Within r2SCAN+rVV10, polar orthorhombic (Pca21) ZrO2 with Mg on 3.12% of the cation sites and compensating vacancies on 1.56% of the O sites ((001) film at 0% biaxial strain, one quasi-random Zr31MgO63 cell, single domain, axis 1 the long one and 3 along the polarization as counted from fluorite) (remark: not checked against measurements) is found to have an elastic stiffness constant C$_{11}$ of 357 GPa, an elastic stiffness constant C$_{22}$ of 375 GPa, an elastic stiffness constant C$_{33}$ of 374 GPa, an elastic stiffness constant C$_{23}$ of 124 GPa, an elastic stiffness constant C$_{13}$ of 107 GPa and an elastic stiffness constant C$_{12}$ of 139 GPa.

Within hybrid DFT (HSE06), wurtzite Zn0.67Mg0.33O with uncompensated vacancies on 2.08% of the O sites (stress-free, one quasi-random Zn32Mg16O47 cell, single domain) (remark: not checked against measurements) is found to have an elastic stiffness constant C$_{11}$ of 201 GPa, an elastic stiffness constant C$_{12}$ of 107 GPa, an elastic stiffness constant C$_{13}$ of 94 GPa, an elastic stiffness constant C$_{33}$ of 190 GPa and an elastic stiffness constant C$_{44}$ of 47 GPa.

Within DFT-LDA, wurtzite GaN with Sc on 25% of the cation sites ((0001) film at 0% biaxial strain, one quasi-random Ga36Sc12N48 cell, single domain) (remark: not checked against measurements) is found to have an elastic stiffness constant C$_{11}$ of 303 GPa, an elastic stiffness constant C$_{12}$ of 147 GPa, an elastic stiffness constant C$_{13}$ of 125 GPa, an elastic stiffness constant C$_{33}$ of 269 GPa and an elastic stiffness constant C$_{44}$ of 79 GPa.

Within hybrid DFT (HSE06), wz-GaN:Zn,Zr with 25% Zn and 25% Zr as percentages of all cation sites (stress-free, one quasi-random Ga24Zn12Zr12N48 cell, single domain) (remark: not checked against measurements) is found to have an elastic stiffness constant C$_{11}$ of 266 GPa, an elastic stiffness constant C$_{12}$ of 132 GPa, an elastic stiffness constant C$_{13}$ of 115 GPa, an elastic stiffness constant C$_{33}$ of 203 GPa and an elastic stiffness constant C$_{44}$ of 74 GPa.

Within DFT-LDA, wurtzite GaN with B on 16.7% of the cation sites ((0001) film at +3% biaxial strain, one quasi-random Ga40B8N48 cell, single domain) (remark: not checked against measurements) is found to have an elastic stiffness constant C$_{11}$ of 327 GPa, an elastic stiffness constant C$_{12}$ of 92 GPa, an elastic stiffness constant C$_{13}$ of 95 GPa, an elastic stiffness constant C$_{33}$ of 394 GPa and an elastic stiffness constant C$_{44}$ of 111 GPa.

wurtzite-type Al$_{0.67}$Sc$_{0.33}$N with yttrium substituted on 16.7% of the cation sites (stress-free, one quasi-random Al24Sc16Y8N48 cell, single domain) was studied in DFT (r2SCAN) (remark: not checked against measurements), where its elastic stiffness constant C$_{11}$ equals 254 GPa, its elastic stiffness constant C$_{12}$ equals 145 GPa, its elastic stiffness constant C$_{13}$ equals 127 GPa, its elastic stiffness constant C$_{33}$ equals 170 GPa and its elastic stiffness constant C$_{44}$ equals 94 GPa.

Within DFT-LDA, wurtzite GaN with Sc on 50% of the cation sites ((0001) film at +2% biaxial strain, one quasi-random Ga24Sc24N48 cell, single domain) (remark: not checked against measurements) is found to have an elastic stiffness constant C$_{11}$ of 264 GPa, an elastic stiffness constant C$_{12}$ of 159 GPa, an elastic stiffness constant C$_{13}$ of 131 GPa, an elastic stiffness constant C$_{33}$ of 125 GPa and an elastic stiffness constant C$_{44}$ of 98 GPa.

polar orthorhombic ZrO$_{2}$ (No. 29) with 3.12% of the anions replaced by N and 1.56% of the O sites vacant to balance charge ((111) film at +2% biaxial strain, Zr32O61N2 cell, single domain, axis 1 the long one and 3 along the polarization as counted from fluorite) was studied in DFT (PBEsol) (remark: not checked against measurements), where its elastic stiffness constant C$_{11}$ equals 302 GPa, its elastic stiffness constant C$_{22}$ equals 357 GPa, its elastic stiffness constant C$_{33}$ equals 363 GPa, its elastic stiffness constant C$_{23}$ equals 117 GPa, its elastic stiffness constant C$_{13}$ equals 89 GPa and its elastic stiffness constant C$_{12}$ equals 111 GPa.

the polar Pca2₁ phase of Hf$_{0.5}$Zr$_{0.5}$O$_{2}$ with 6.25 cat.% Ti ((001) film at +3% biaxial strain, one quasi-random Hf15Zr15Ti2O64 cell, single domain, axis 1 the long one and 3 along the polarization as counted from fluorite) was studied in r2SCAN+rVV10 (remark: not checked against measurements), where its elastic stiffness constant C$_{11}$ equals 106 GPa, its elastic stiffness constant C$_{22}$ equals 338 GPa, its elastic stiffness constant C$_{33}$ equals 330 GPa, its elastic stiffness constant C$_{23}$ equals 98 GPa, its elastic stiffness constant C$_{13}$ equals 24 GPa and its elastic stiffness constant C$_{12}$ equals 10 GPa.

wurtzite-type AlN with indium substituted on 33.3% of the cation sites (stress-free, one quasi-random Al32In16N48 cell, single domain) was studied in hybrid DFT (HSE06) (remark: not checked against measurements), where its elastic stiffness constant C$_{11}$ equals 331 GPa, its elastic stiffness constant C$_{12}$ equals 129 GPa, its elastic stiffness constant C$_{13}$ equals 104 GPa, its elastic stiffness constant C$_{33}$ equals 335 GPa and its elastic stiffness constant C$_{44}$ equals 91 GPa.

wz-AlN:Mg,Zr with 8.33% Mg and 8.33% Zr as percentages of all cation sites ((0001) film at -1% biaxial strain, one quasi-random Al40Mg4Zr4N48 cell, single domain) was studied in DFT (PBEsol) (remark: not checked against measurements), where its elastic stiffness constant C$_{11}$ equals 342 GPa, its elastic stiffness constant C$_{12}$ equals 149 GPa, its elastic stiffness constant C$_{13}$ equals 117 GPa, its elastic stiffness constant C$_{33}$ equals 304 GPa and its elastic stiffness constant C$_{44}$ equals 93 GPa.

Within r2SCAN+rVV10, Gd,Ta-codoped polar orthorhombic ZrO$_{2}$ (Pca2₁) with 3.12% Gd and 3.12% Ta on the cation sites (stress-free, one quasi-random Zr30GdTaO64 cell, single domain, axis 1 the long one and 3 along the polarization as counted from fluorite) (remark: not checked against measurements) is found to have an elastic stiffness constant C$_{11}$ of 366 GPa, an elastic stiffness constant C$_{22}$ of 383 GPa, an elastic stiffness constant C$_{33}$ of 367 GPa, an elastic stiffness constant C$_{23}$ of 125 GPa, an elastic stiffness constant C$_{13}$ of 108 GPa and an elastic stiffness constant C$_{12}$ of 143 GPa.